First-principles data

At the binary-encounter-Bethe (BEB) theory on G0W0 levels//ωB97X-D3(BJ) level, gaseous InMe2I (name: iododimethylindium) (remark: not checked against measurements) shows a total electron ionization cross section at 10 eV of 0.363 Å², a total electron ionization cross section at 12 eV of 1.87 Å², a total electron ionization cross section at 15 eV of 4.20 Å², a total electron ionization cross section at 20 eV of 8.08 Å², a total electron ionization cross section at 30 eV of 12.9 Å² and a total electron ionization cross section at 50 eV of 16.3 Å². At the binary-encounter-Bethe (BEB) theory on Hartree-Fock orbitals with an ωB97M-V threshold level, gaseous MoO2 (name: molybdenum dioxide) (remark: not checked against measurements) shows a total electron ionization cross section at 10 eV of 0.0788 Å², a total electron ionization cross section at 12 eV of 0.327 Å² and a total electron ionization cross section at 15 eV of 0.914 Å². At the binary-encounter-Bethe (BEB) theory on Hartree-Fock orbitals with an ωB97M-V threshold level, gaseous TeS2 (name: tellurium disulfide) (remark: not checked against measurements) shows a total electron ionization cross section at 10 eV of 0.202 Å². According to binary-encounter-Bethe (BEB) theory on G0W0 levels//ωB97X-D3(BJ), gaseous GeCl2(NEtMe) (name: dichloro(ethylmethylamido)germanium) (remark: not checked against measurements) has a total electron ionization cross section at 10 eV of 0.219 Å², a total electron ionization cross section at 12 eV of 0.822 Å², a total electron ionization cross section at 15 eV of 3.29 Å², a total electron ionization cross section at 20 eV of 8.29 Å², a total electron ionization cross section at 30 eV of 15.3 Å² and a total electron ionization cross section at 50 eV of 20.7 Å². According to binary-encounter-Bethe (BEB) theory on G0W0 levels//ωB97X-D3(BJ), gaseous ReOCl (name: chlorooxorhenium) (remark: not checked against measurements) has a total electron ionization cross section at 10 eV of 0.226 Å², a total electron ionization cross section at 12 eV of 0.786 Å², a total electron ionization cross section at 15 eV of 2.03 Å², a total electron ionization cross section at 20 eV of 4.48 Å², a total electron ionization cross section at 30 eV of 7.55 Å² and a total electron ionization cross section at 50 eV of 9.95 Å². According to binary-encounter-Bethe (BEB) theory on G0W0 levels//ωB97X-D3(BJ), gaseous FeH2(CO)4 (name: tetracarbonyldihydridoiron) (remark: not checked against measurements) has a total electron ionization cross section at 10 eV of 0.0779 Å², a total electron ionization cross section at 12 eV of 0.509 Å², a total electron ionization cross section at 15 eV of 1.36 Å², a total electron ionization cross section at 20 eV of 3.93 Å², a total electron ionization cross section at 30 eV of 8.96 Å² and a total electron ionization cross section at 50 eV of 13.9 Å². At the binary-encounter-Bethe (BEB) theory on G0W0 levels//ωB97X-D3(BJ) level, gaseous YCl2(NHtBu) (name: (tert-butylamido)dichloroyttrium) (remark: not checked against measurements) shows a total electron ionization cross section at 10 eV of 0.135 Å², a total electron ionization cross section at 12 eV of 0.836 Å², a total electron ionization cross section at 15 eV of 4.12 Å², a total electron ionization cross section at 20 eV of 10.1 Å², a total electron ionization cross section at 30 eV of 18.1 Å² and a total electron ionization cross section at 50 eV of 24.5 Å². At the binary-encounter-Bethe (BEB) theory on G0W0 levels//ωB97X-D3(BJ) level, gaseous TiCl3(dmp) (name: trichloro(3-dimethylaminopropyl)titanium) (remark: not checked against measurements) shows a total electron ionization cross section at 10 eV of 0.0386 Å², a total electron ionization cross section at 12 eV of 0.867 Å², a total electron ionization cross section at 15 eV of 4.58 Å², a total electron ionization cross section at 20 eV of 11.6 Å², a total electron ionization cross section at 30 eV of 21.5 Å² and a total electron ionization cross section at 50 eV of 29.3 Å². According to binary-encounter-Bethe (BEB) theory on G0W0 levels//ωB97X-D3(BJ), gaseous Sb(tBu)Cl2 (name: (tert-butyl)dichloroantimony) (remark: not checked against measurements) has a total electron ionization cross section at 10 eV of 0.147 Å², a total electron ionization cross section at 12 eV of 0.778 Å², a total electron ionization cross section at 15 eV of 3.60 Å², a total electron ionization cross section at 20 eV of 9.15 Å², a total electron ionization cross section at 30 eV of 16.7 Å² and a total electron ionization cross section at 50 eV of 22.3 Å². According to binary-encounter-Bethe (BEB) theory on G0W0 levels//ωB97X-D3(BJ), gaseous ZrCpCl3 (name: trichloro(cyclopentadienyl)zirconium) (remark: not checked against measurements) has a total electron ionization cross section at 10 eV of 0.0158 Å², a total electron ionization cross section at 12 eV of 0.737 Å², a total electron ionization cross section at 15 eV of 4.12 Å², a total electron ionization cross section at 20 eV of 10.2 Å², a total electron ionization cross section at 30 eV of 18.4 Å² and a total electron ionization cross section at 50 eV of 24.8 Å². According to binary-encounter-Bethe (BEB) theory on G0W0 levels//ωB97X-D3(BJ), gaseous SbH2Et (name: ethyldihydridoantimony) (remark: not checked against measurements) has a total electron ionization cross section at 10 eV of 0.213 Å², a total electron ionization cross section at 12 eV of 0.857 Å², a total electron ionization cross section at 15 eV of 2.53 Å², a total electron ionization cross section at 20 eV of 5.46 Å², a total electron ionization cross section at 30 eV of 9.28 Å² and a total electron ionization cross section at 50 eV of 11.7 Å². According to binary-encounter-Bethe (BEB) theory on G0W0 levels//ωB97X-D3(BJ), gaseous TiCl3(SMe) (name: trichloro(methanethiolato)titanium) (remark: not checked against measurements) has a total electron ionization cross section at 10 eV of 0.00531 Å², a total electron ionization cross section at 12 eV of 0.449 Å², a total electron ionization cross section at 15 eV of 3.10 Å², a total electron ionization cross section at 20 eV of 8.10 Å², a total electron ionization cross section at 30 eV of 14.7 Å² and a total electron ionization cross section at 50 eV of 19.6 Å².